Relaxed structures from a DFT study of Co substituting for Ti at the coincidence interface of C54 TiSi2(001) with Ta-terminated WC-type TaN(0001)

They can include metastable forms and reference structures, such as a clean host or a free molecule. Learned potentials proposed many of the starting structures, and made any amorphous part.

A slab (CoN57Si84Ta76Ti41, net moment 3.2 μB), relaxed in r2SCAN with the first 59 atoms held:
259
Lattice="11.873 4.1324 0 2.3153 12.3972 0 0 0 34.83" pbc="T T F"
N 11.844 4.145 13.745
N 8.96 4.377 13.738
N 6.085 4.59 13.733
N 10.556 6.762 13.746
N 7.686 6.989 13.722
N 4.837 7.207 13.717
N 1.982 7.398 13.747
N 12.201 9.172 13.735
N 6.466 9.595 13.705
N 3.54 9.807 13.711
N 9.671 14.342 13.713
N 4.454 2.196 13.775
N 1.575 2.393 13.783
N 3.201 4.788 13.755
N 9.325 9.377 13.777
N 10.945 11.767 13.788
N 8.063 11.978 13.762
N 5.159 12.203 13.761
N 12.563 14.166 13.763
Ta 7.452 3.585 15.12
Ta 4.952 8.907 15.101
Ta 4.6 3.892 15.247
Ta 1.677 4.059 15.21
Ta 11.893 5.793 15.221
Ta 8.993 6.063 15.205
Ta 6.201 6.26 15.228
Ta 3.402 6.442 15.21
Ta 10.73 8.451 15.205
Ta 7.803 8.623 15.22
Ta 2.095 9.028 15.248
Ta 12.369 10.837 15.216
Ta 6.556 11.261 15.179
Ta 3.634 11.432 15.209
Ta 11.091 13.462 15.218
Ta 8.157 13.649 15.183
Ta 2.965 1.464 15.34
Ta 9.436 11.041 15.331
Ta 12.641 15.888 15.252
Si 10.111 5.504 17.448
Si 2.297 7.098 17.423
Si 11.968 9.564 17.449
Si 7.32 9.838 17.435
Si 5.025 10.939 17.399
Si 9.688 13.972 17.405
Si 5.088 2.686 17.46
Si 5.08 5.472 17.479
Si 7.348 7.04 17.46
Si 12.4 7.008 17.458
Ti 7.539 4.386 17.619
Ti 4.884 8.118 17.614
Si 2.646 9.87 17.597
Si 12.076 15.005 17.581
Ti 2.792 4.176 17.679
Ti 9.619 8.371 17.657
Ti 11.904 12.332 17.666
Ti 2.766 12.532 17.655
Ti 7.364 12.45 17.655
Si 2.771 1.491 17.88
Si 9.625 11.016 17.877
Ta 2.973 1.469 6.51
Ta 7.47 3.642 6.503
Ta 4.588 3.86 6.506
Ta 1.707 4.078 6.51
Ta 11.966 5.819 6.509
Ta 9.086 6.036 6.503
Ta 6.204 6.253 6.5
Ta 3.323 6.47 6.504
Ta 10.701 8.429 6.508
Ta 7.821 8.647 6.503
Ta 4.939 8.864 6.5
Ta 2.058 9.081 6.504
Ta 12.316 10.82 6.508
Ta 9.436 11.039 6.509
Ta 6.555 11.258 6.505
Ta 3.674 11.475 6.505
Ta 11.05 13.43 6.507
Ta 8.169 13.648 6.508
Ta 12.666 15.823 6.505
N 4.471 2.192 7.983
N 1.591 2.411 7.985
N 11.849 4.152 7.981
N 8.969 4.368 7.977
N 6.086 4.585 7.976
N 3.206 4.802 7.981
N 10.585 6.762 7.981
N 7.704 6.979 7.975
N 4.822 7.195 7.973
N 1.941 7.413 7.979
N 12.2 9.153 7.983
N 9.32 9.373 7.98
N 6.439 9.59 7.975
N 3.556 9.807 7.976
N 10.934 11.763 7.983
N 8.055 11.981 7.981
N 5.172 12.2 7.981
N 12.549 14.155 7.979
N 9.668 14.371 7.98
Ta 2.971 1.469 9.411
Ta 7.468 3.642 9.397
Ta 4.586 3.858 9.404
Ta 1.707 4.077 9.408
Ta 11.964 5.819 9.407
Ta 9.084 6.036 9.399
Ta 6.204 6.253 9.394
Ta 3.322 6.469 9.399
Ta 10.7 8.429 9.405
Ta 7.821 8.647 9.398
Ta 4.939 8.864 9.391
Ta 2.058 9.08 9.4
Ta 12.316 10.82 9.406
Ta 9.436 11.039 9.409
Ta 6.554 11.258 9.401
Ta 3.672 11.475 9.401
Ta 11.05 13.429 9.404
Ta 8.168 13.647 9.404
Ta 12.665 15.823 9.402
N 4.823 7.195 10.845
N 6.442 9.592 10.846
N 3.554 9.808 10.849
N 4.466 2.191 10.867
N 1.59 2.408 10.869
N 11.846 4.152 10.86
N 8.968 4.368 10.852
N 6.084 4.584 10.852
N 3.205 4.799 10.859
N 10.582 6.762 10.859
N 7.703 6.98 10.851
N 1.944 7.412 10.858
N 12.2 9.154 10.862
N 9.322 9.376 10.861
N 10.935 11.761 10.864
N 8.057 11.98 10.861
N 5.171 12.204 10.863
N 12.551 14.155 10.859
N 9.668 14.368 10.854
Ta 2.965 1.468 12.335
Ta 7.467 3.639 12.29
Ta 4.583 3.855 12.313
Ta 1.704 4.075 12.317
Ta 11.957 5.819 12.316
Ta 9.082 6.037 12.303
Ta 6.2 6.252 12.294
Ta 3.327 6.465 12.304
Ta 10.699 8.433 12.312
Ta 7.825 8.654 12.299
Ta 4.942 8.866 12.28
Ta 2.059 9.081 12.307
Ta 12.321 10.821 12.314
Ta 9.442 11.039 12.332
Ta 6.557 11.261 12.303
Ta 3.67 11.477 12.304
Ta 11.054 13.424 12.311
Ta 8.168 13.643 12.307
Ta 12.662 15.821 12.311
Ti 3.791 6.247 19.606
Ti 8.615 6.253 19.619
Si 8.686 3.506 19.713
Si 6.184 4.84 19.682
Si 10.968 4.838 19.727
Si 1.403 4.874 19.7
Si 11 7.625 19.689
Si 6.228 7.655 19.686
Si 3.727 8.992 19.701
Ti 6.154 10.38 19.693
Si 13.292 11.804 19.724
Ti 8.564 14.516 19.705
Ti 1.461 2.146 19.809
Si 3.921 3.474 19.772
Si 8.492 9.025 19.775
Ti 10.943 10.356 19.81
Si 3.858 11.788 19.795
Si 8.532 11.793 19.833
Si 6.193 13.105 19.831
Si 10.86 13.122 19.815
Ti 13.301 14.521 19.779
Si 6.285 3.521 21.845
Si 3.784 4.883 21.813
Si 8.562 4.873 21.838
Ti 6.21 6.242 21.82
Si 3.839 7.621 21.799
Si 8.624 7.623 21.839
Si 6.14 8.971 21.832
Si 1.441 0.725 21.912
Ti 3.849 2.131 21.91
Si 1.499 3.548 21.913
Ti 10.973 6.249 21.879
Ti 1.423 6.256 21.871
Si 10.9 8.952 21.92
Ti 3.781 10.363 21.872
Ti 8.557 10.37 21.916
Si 6.193 11.743 21.896
Si 10.949 11.779 21.917
Si 13.248 13.127 21.886
Si 8.516 13.153 21.91
Ti 10.926 14.537 21.907
Si 13.323 15.912 21.903
Ti 5.007 4.173 23.938
Si 4.972 6.926 23.909
Si 5.034 9.714 23.945
Si 0.305 1.435 24.049
Si 2.603 2.785 24.03
Si 7.369 2.816 24.021
Ti 9.771 4.181 24.013
Si 2.656 5.556 23.981
Si 7.432 5.572 23.981
Si 9.731 6.939 24.012
Ti 2.642 8.334 23.955
Ti 7.376 8.309 23.966
Si 9.801 9.712 24.05
Si 2.565 11.058 24.027
Si 7.345 11.066 24.004
Ti 4.991 12.453 24.019
Ti 9.726 12.452 24.033
Si 7.388 13.867 24.008
Ti 12.147 8.312 24.055
Si 12.102 11.07 24.059
Si 12.144 13.81 24.052
Si 5.096 5.575 25.992
Si 2.683 6.969 26.005
Ti 5.029 8.32 26.031
Si 4.963 2.865 26.145
Si 9.756 5.574 26.126
Si 7.326 6.959 26.125
Si 7.386 9.713 26.107
Si 4.963 11.012 26.117
Ti 7.384 12.457 26.107
Si 2.724 1.41 26.165
Ti 2.592 4.193 26.16
Ti 7.398 4.199 26.197
Si 12.133 6.924 26.232
Ti 9.76 8.31 26.219
Si 2.692 9.661 26.182
Si 12.06 9.697 26.163
Si 9.675 11.089 26.2
Ti 2.609 12.44 26.226
Si 9.756 13.868 26.15
Si 12.107 15.171 26.166
Ti 12.134 12.432 26.279
Co 3.936 6.262 27.739
Si 1.655 6.144 27.983
Si 5.97 5.012 28.238
Ti 8.46 6.24 28.232
Si 8.4 9.043 28.221
Ti 1.596 2.079 28.275
Ti 6.133 2.201 28.25
Si 8.793 3.457 28.285
Si 3.89 3.776 28.288
Si 10.794 5.118 28.259
Si 6.005 7.492 28.26
Si 3.7 8.572 28.278
Ti 6.104 10.227 28.257
Ti 10.899 10.401 28.321
Si 8.462 11.735 28.334
Si 4.05 11.793 28.269
Si 6.248 12.979 28.336
Si 10.642 13.201 28.332
Ti 13.435 14.568 28.286
Si 11.217 7.669 28.37
Si 12.668 12.265 29.014

A slab (CoN57Si84Ta76Ti41, net moment 3.2 μB), relaxed in r2SCAN with the first 59 atoms held:
259
Lattice="11.873 4.1324 0 2.3153 12.3972 0 0 0 34.83" pbc="T T F"
N 11.844 4.145 13.745
N 8.96 4.377 13.738
N 6.085 4.59 13.733
N 10.556 6.762 13.746
N 7.686 6.989 13.722
N 4.837 7.207 13.717
N 1.982 7.398 13.747
N 12.201 9.172 13.735
N 6.466 9.595 13.705
N 3.54 9.807 13.711
N 9.671 14.342 13.713
N 4.454 2.196 13.775
N 1.575 2.393 13.783
N 3.201 4.788 13.755
N 9.325 9.377 13.777
N 10.945 11.767 13.788
N 8.063 11.978 13.762
N 5.159 12.203 13.761
N 12.563 14.166 13.763
Ta 7.452 3.585 15.12
Ta 4.952 8.907 15.101
Ta 4.6 3.892 15.247
Ta 1.677 4.059 15.21
Ta 11.893 5.793 15.221
Ta 8.993 6.063 15.205
Ta 6.201 6.26 15.228
Ta 3.402 6.442 15.21
Ta 10.73 8.451 15.205
Ta 7.803 8.623 15.22
Ta 2.095 9.028 15.248
Ta 12.369 10.837 15.216
Ta 6.556 11.261 15.179
Ta 3.634 11.432 15.209
Ta 11.091 13.462 15.218
Ta 8.157 13.649 15.183
Ta 2.965 1.464 15.34
Ta 9.436 11.041 15.331
Ta 12.641 15.888 15.252
Si 10.111 5.504 17.448
Si 2.297 7.098 17.423
Si 11.968 9.564 17.449
Si 7.32 9.838 17.435
Si 5.025 10.939 17.399
Si 9.688 13.972 17.405
Si 5.088 2.686 17.46
Si 5.08 5.472 17.479
Si 7.348 7.04 17.46
Si 12.4 7.008 17.458
Ti 7.539 4.386 17.619
Ti 4.884 8.118 17.614
Si 2.646 9.87 17.597
Si 12.076 15.005 17.581
Ti 2.792 4.176 17.679
Ti 9.619 8.371 17.657
Ti 11.904 12.332 17.666
Ti 2.766 12.532 17.655
Ti 7.364 12.45 17.655
Si 2.771 1.491 17.88
Si 9.625 11.016 17.877
Ta 2.973 1.469 6.51
Ta 7.47 3.642 6.503
Ta 4.588 3.86 6.506
Ta 1.707 4.078 6.51
Ta 11.966 5.819 6.509
Ta 9.086 6.036 6.503
Ta 6.204 6.253 6.5
Ta 3.323 6.47 6.504
Ta 10.701 8.429 6.508
Ta 7.821 8.647 6.503
Ta 4.939 8.864 6.5
Ta 2.058 9.081 6.504
Ta 12.316 10.82 6.508
Ta 9.436 11.039 6.509
Ta 6.555 11.258 6.505
Ta 3.674 11.475 6.505
Ta 11.05 13.43 6.507
Ta 8.169 13.648 6.508
Ta 12.666 15.823 6.505
N 4.471 2.192 7.983
N 1.591 2.411 7.985
N 11.849 4.152 7.981
N 8.969 4.368 7.977
N 6.086 4.585 7.976
N 3.206 4.802 7.981
N 10.585 6.762 7.981
N 7.704 6.979 7.975
N 4.822 7.195 7.973
N 1.941 7.413 7.979
N 12.2 9.153 7.983
N 9.32 9.373 7.98
N 6.439 9.59 7.975
N 3.556 9.807 7.976
N 10.934 11.763 7.983
N 8.055 11.981 7.981
N 5.172 12.2 7.981
N 12.549 14.155 7.979
N 9.668 14.371 7.98
Ta 2.971 1.469 9.411
Ta 7.468 3.642 9.397
Ta 4.586 3.859 9.404
Ta 1.707 4.077 9.408
Ta 11.964 5.819 9.407
Ta 9.084 6.036 9.399
Ta 6.204 6.253 9.394
Ta 3.322 6.469 9.399
Ta 10.7 8.429 9.405
Ta 7.821 8.647 9.398
Ta 4.939 8.864 9.391
Ta 2.058 9.08 9.4
Ta 12.316 10.82 9.406
Ta 9.436 11.039 9.409
Ta 6.554 11.258 9.401
Ta 3.672 11.475 9.401
Ta 11.05 13.429 9.404
Ta 8.168 13.647 9.404
Ta 12.665 15.823 9.402
N 4.823 7.195 10.845
N 6.442 9.592 10.846
N 3.554 9.808 10.849
N 4.466 2.191 10.867
N 1.59 2.409 10.869
N 11.846 4.152 10.86
N 8.968 4.368 10.852
N 6.084 4.584 10.852
N 3.205 4.799 10.859
N 10.582 6.762 10.859
N 7.703 6.98 10.851
N 1.944 7.413 10.858
N 12.2 9.154 10.862
N 9.322 9.376 10.861
N 10.935 11.761 10.864
N 8.057 11.98 10.861
N 5.171 12.204 10.863
N 12.551 14.155 10.859
N 9.668 14.368 10.854
Ta 2.965 1.468 12.335
Ta 7.466 3.639 12.29
Ta 4.583 3.855 12.313
Ta 1.704 4.075 12.317
Ta 11.957 5.819 12.316
Ta 9.081 6.037 12.303
Ta 6.2 6.252 12.294
Ta 3.327 6.465 12.304
Ta 10.699 8.433 12.312
Ta 7.825 8.654 12.299
Ta 4.942 8.866 12.28
Ta 2.059 9.081 12.307
Ta 12.321 10.821 12.314
Ta 9.442 11.039 12.332
Ta 6.557 11.261 12.303
Ta 3.67 11.477 12.304
Ta 11.054 13.424 12.311
Ta 8.168 13.643 12.307
Ta 12.662 15.821 12.311
Ti 3.792 6.244 19.611
Ti 8.616 6.256 19.63
Si 8.688 3.51 19.717
Si 6.184 4.845 19.692
Si 10.971 4.84 19.722
Si 1.401 4.873 19.702
Si 6.23 7.65 19.694
Si 11.003 7.624 19.68
Si 3.728 8.986 19.699
Ti 6.155 10.376 19.697
Si 13.297 11.798 19.72
Ti 8.564 14.524 19.705
Ti 1.46 2.147 19.805
Si 3.921 3.477 19.78
Si 8.486 9.022 19.778
Ti 10.943 10.351 19.796
Si 3.86 11.782 19.786
Si 8.528 11.79 19.827
Si 6.194 13.11 19.833
Si 10.859 13.128 19.801
Ti 13.303 14.52 19.776
Si 3.793 4.881 21.835
Ti 6.211 6.239 21.848
Si 3.857 7.615 21.808
Si 6.141 8.966 21.847
Si 1.439 0.723 21.893
Ti 3.847 2.133 21.925
Si 6.283 3.523 21.863
Si 1.497 3.552 21.905
Si 8.555 4.867 21.852
Ti 1.433 6.259 21.876
Ti 10.964 6.255 21.867
Si 8.618 7.63 21.858
Si 10.896 8.953 21.899
Ti 3.788 10.355 21.863
Ti 8.554 10.376 21.915
Si 6.191 11.741 21.898
Si 10.959 11.776 21.887
Si 13.258 13.114 21.875
Si 8.513 13.157 21.888
Ti 10.924 14.526 21.903
Si 13.319 15.915 21.89
Si 0.31 1.471 24.005
Si 2.606 2.819 24.048
Si 7.386 2.796 24.031
Ti 5.02 4.169 23.982
Ti 9.788 4.168 24.028
Si 2.654 5.55 23.994
Si 7.439 5.567 24.022
Si 4.971 6.904 23.954
Si 9.718 6.917 24.028
Ti 2.654 8.319 23.958
Ti 7.357 8.298 24.005
Ti 12.135 8.361 24.036
Si 5.026 9.706 23.965
Si 9.804 9.701 24.04
Si 2.572 11.053 23.989
Si 7.326 11.055 24.004
Si 12.069 11.076 24.027
Ti 9.722 12.426 23.978
Ti 4.977 12.471 24.009
Si 7.392 13.832 24.009
Si 12.178 13.83 24.03
Co 12.206 12.472 25.932
Si 5.137 2.779 26.137
Si 5.012 5.545 26.107
Si 2.562 6.948 26.058
Si 12.109 6.96 26.145
Ti 4.955 8.285 26.083
Si 2.66 9.684 26.101
Si 9.533 11.002 26.105
Si 4.939 11.064 26.071
Ti 2.635 12.481 26.134
Ti 7.369 12.456 26.143
Si 9.852 13.757 26.09
Si 2.725 1.448 26.168
Ti 2.616 4.206 26.219
Ti 7.488 4.165 26.237
Si 9.849 5.565 26.17
Si 7.3 6.922 26.167
Ti 9.653 8.297 26.244
Si 7.295 9.731 26.157
Si 11.972 9.73 26.152
Si 12.191 15.194 26.17
Si 13.223 11.863 28.093
Si 11.289 13.217 28.115
Ti 1.595 2.365 28.232
Ti 3.596 6.084 28.16
Ti 8.582 6.274 28.232
Ti 5.807 10.324 28.247
Ti 10.737 10.603 28.197
Ti 8.733 14.329 28.205
Si 4.146 3.319 28.287
Si 8.88 3.345 28.322
Si 6.024 4.964 28.255
Si 1.093 5.157 28.326
Si 11.11 7.633 28.276
Si 8.2 9.11 28.317
Ti 13.619 14.597 28.283
Si 10.989 4.897 28.36
Si 6.081 7.59 28.352
Si 3.772 8.615 28.383
Si 6.148 13.084 28.351
Si 8.134 11.671 28.53
Si 3.717 12.207 28.504

A slab (CoN57Si84Ta76Ti41, net moment 1 μB), relaxed in r2SCAN with the first 59 atoms held:
259
Lattice="11.873 4.1324 0 2.3153 12.3972 0 0 0 34.83" pbc="T T F"
N 11.844 4.145 13.745
N 8.96 4.377 13.738
N 6.085 4.59 13.733
N 10.556 6.762 13.746
N 7.686 6.989 13.722
N 4.837 7.207 13.717
N 1.982 7.398 13.747
N 12.201 9.172 13.735
N 6.466 9.595 13.705
N 3.54 9.807 13.711
N 9.671 14.342 13.713
N 4.454 2.196 13.775
N 1.575 2.393 13.783
N 3.201 4.788 13.755
N 9.325 9.377 13.777
N 10.945 11.767 13.788
N 8.063 11.978 13.762
N 5.159 12.203 13.761
N 12.563 14.166 13.763
Ta 7.452 3.585 15.12
Ta 4.952 8.907 15.101
Ta 4.6 3.892 15.247
Ta 1.677 4.059 15.21
Ta 11.893 5.793 15.221
Ta 8.993 6.063 15.205
Ta 6.201 6.26 15.228
Ta 3.402 6.442 15.21
Ta 10.73 8.451 15.205
Ta 7.803 8.623 15.22
Ta 2.095 9.028 15.248
Ta 12.369 10.837 15.216
Ta 6.556 11.261 15.179
Ta 3.634 11.432 15.209
Ta 11.091 13.462 15.218
Ta 8.157 13.649 15.183
Ta 2.965 1.464 15.34
Ta 9.436 11.041 15.331
Ta 12.641 15.888 15.252
Si 10.111 5.504 17.448
Si 2.297 7.098 17.423
Si 11.968 9.564 17.449
Si 7.32 9.838 17.435
Si 5.025 10.939 17.399
Si 9.688 13.972 17.405
Si 5.088 2.686 17.46
Si 5.08 5.472 17.479
Si 7.348 7.04 17.46
Si 12.4 7.008 17.458
Ti 7.539 4.386 17.619
Ti 4.884 8.118 17.614
Si 2.646 9.87 17.597
Si 12.076 15.005 17.581
Ti 2.792 4.176 17.679
Ti 9.619 8.371 17.657
Ti 11.904 12.332 17.666
Ti 2.766 12.532 17.655
Ti 7.364 12.45 17.655
Si 2.771 1.491 17.88
Si 9.625 11.016 17.877
Ta 2.973 1.469 6.51
Ta 7.47 3.642 6.503
Ta 4.588 3.86 6.506
Ta 1.707 4.078 6.51
Ta 11.966 5.819 6.509
Ta 9.086 6.036 6.504
Ta 6.204 6.253 6.5
Ta 3.323 6.47 6.504
Ta 10.701 8.429 6.508
Ta 7.821 8.647 6.503
Ta 4.939 8.864 6.5
Ta 2.058 9.081 6.504
Ta 12.316 10.82 6.508
Ta 9.436 11.039 6.509
Ta 6.555 11.258 6.505
Ta 3.674 11.475 6.505
Ta 11.05 13.43 6.507
Ta 8.169 13.648 6.508
Ta 12.666 15.823 6.505
N 4.471 2.192 7.983
N 1.591 2.411 7.985
N 11.849 4.152 7.981
N 8.969 4.368 7.977
N 6.086 4.585 7.976
N 3.206 4.802 7.981
N 10.585 6.762 7.981
N 7.704 6.979 7.975
N 4.822 7.195 7.973
N 1.941 7.413 7.979
N 12.2 9.153 7.983
N 9.32 9.373 7.981
N 6.439 9.59 7.975
N 3.556 9.807 7.976
N 10.934 11.763 7.983
N 8.055 11.981 7.981
N 5.172 12.2 7.981
N 12.549 14.155 7.979
N 9.668 14.371 7.98
Ta 2.971 1.469 9.411
Ta 7.468 3.642 9.397
Ta 4.586 3.859 9.404
Ta 1.707 4.077 9.408
Ta 11.964 5.819 9.407
Ta 9.084 6.036 9.399
Ta 6.204 6.253 9.394
Ta 3.322 6.469 9.399
Ta 10.7 8.429 9.405
Ta 7.821 8.647 9.398
Ta 4.939 8.864 9.391
Ta 2.058 9.08 9.4
Ta 12.316 10.82 9.406
Ta 9.436 11.039 9.409
Ta 6.554 11.258 9.401
Ta 3.672 11.475 9.401
Ta 11.05 13.429 9.404
Ta 8.168 13.647 9.404
Ta 12.665 15.823 9.402
N 4.823 7.195 10.845
N 6.442 9.592 10.846
N 3.554 9.808 10.849
N 4.466 2.191 10.867
N 1.59 2.409 10.869
N 11.846 4.152 10.86
N 8.968 4.368 10.852
N 6.084 4.584 10.852
N 3.205 4.799 10.859
N 10.582 6.762 10.859
N 7.703 6.98 10.851
N 1.944 7.412 10.858
N 12.2 9.154 10.862
N 9.322 9.376 10.861
N 10.935 11.761 10.864
N 8.057 11.98 10.861
N 5.171 12.204 10.863
N 12.551 14.155 10.859
N 9.668 14.368 10.854
Ta 2.965 1.468 12.334
Ta 7.467 3.639 12.29
Ta 4.583 3.855 12.313
Ta 1.704 4.075 12.317
Ta 11.957 5.819 12.316
Ta 9.081 6.037 12.303
Ta 6.2 6.252 12.294
Ta 3.327 6.465 12.304
Ta 10.699 8.433 12.312
Ta 7.825 8.654 12.299
Ta 4.942 8.866 12.28
Ta 2.059 9.081 12.307
Ta 12.321 10.821 12.314
Ta 9.443 11.039 12.332
Ta 6.557 11.261 12.303
Ta 3.67 11.477 12.304
Ta 11.054 13.424 12.311
Ta 8.168 13.643 12.307
Ta 12.662 15.821 12.311
Ti 3.787 6.245 19.611
Ti 8.617 6.254 19.608
Si 8.684 3.51 19.709
Si 6.182 4.848 19.69
Si 10.968 4.834 19.724
Si 1.4 4.87 19.698
Si 11.002 7.621 19.679
Si 6.232 7.654 19.689
Si 3.721 8.993 19.703
Ti 6.156 10.381 19.698
Si 13.289 11.801 19.718
Ti 8.561 14.523 19.714
Ti 1.462 2.14 19.816
Si 3.919 3.474 19.782
Si 8.488 9.03 19.763
Ti 10.945 10.354 19.796
Si 3.855 11.778 19.809
Si 8.533 11.799 19.827
Si 6.188 13.108 19.836
Si 10.862 13.128 19.804
Ti 13.299 14.522 19.769
Si 3.784 4.877 21.84
Si 8.556 4.88 21.821
Ti 6.199 6.254 21.843
Si 3.858 7.621 21.811
Si 8.617 7.622 21.816
Si 6.116 8.965 21.845
Si 1.452 0.713 21.925
Ti 3.844 2.132 21.927
Si 1.507 3.548 21.917
Si 6.261 3.536 21.867
Ti 10.979 6.241 21.87
Ti 1.435 6.258 21.861
Si 10.91 8.949 21.887
Ti 3.791 10.345 21.9
Ti 8.536 10.37 21.9
Si 6.193 11.748 21.912
Si 10.935 11.775 21.892
Si 13.256 13.129 21.857
Si 8.497 13.155 21.907
Ti 10.912 14.549 21.895
Si 13.33 15.903 21.891
Ti 2.612 8.29 23.933
Si 7.363 2.823 24.031
Ti 5.009 4.231 24
Ti 9.77 4.172 23.989
Si 2.672 5.566 24.004
Si 7.406 5.551 23.977
Si 4.943 6.94 23.98
Si 9.723 6.906 23.966
Ti 7.401 8.326 23.954
Ti 12.109 8.304 24.043
Si 5.063 9.69 24.033
Si 9.788 9.703 23.981
Si 7.324 11.05 24.021
Si 2.588 11.059 24.034
Si 12.084 11.057 23.985
Ti 9.729 12.475 24.01
Si 12.145 13.828 23.987
Si 7.382 13.866 24.036
Si 0.315 1.435 24.055
Si 2.59 2.792 24.057
Ti 4.991 12.425 24.057
Co 5.061 8.299 25.918
Si 2.435 6.883 26.043
Si 7.304 6.943 26.048
Si 4.984 2.851 26.141
Si 9.762 5.542 26.114
Si 4.864 5.619 26.118
Ti 9.706 8.279 26.096
Si 2.739 9.599 26.07
Si 7.418 9.678 26.122
Si 9.695 11.063 26.061
Ti 12.124 12.459 26.138
Si 12.208 15.171 26.132
Si 2.731 1.442 26.195
Ti 2.529 4.185 26.244
Ti 7.372 4.213 26.204
Si 12.06 6.925 26.197
Si 12.042 9.747 26.171
Si 5.074 11.059 26.194
Ti 7.391 12.485 26.164
Si 9.79 13.854 26.163
Ti 2.688 12.423 26.252
Si 6.102 7.734 28.083
Si 4.18 9.097 28.112
Ti 6.355 2.4 28.225
Ti 8.338 6.08 28.158
Ti 3.592 6.499 28.155
Ti 13.489 14.303 28.188
Ti 1.464 2.156 28.255
Si 8.908 3.323 28.289
Si 3.982 3.525 28.273
Si 1.074 5.004 28.327
Si 10.778 4.976 28.261
Si 5.83 5.176 28.307
Ti 10.526 10.343 28.253
Ti 6.522 10.48 28.309
Si 4.081 11.61 28.341
Si 10.883 13.109 28.339
Si 10.839 7.608 28.372
Si 8.522 8.61 28.402
Si 6.174 13.182 28.383
Si 12.835 11.68 28.571
Si 8.452 12.252 28.561
